DFT results

## ordered PbZr0.5Ti0.5O3 (space group I4mm, tetragonal), biaxially strained by -1% in the (001) plane
PBEsol results
volume: 13.3 Å³ per atom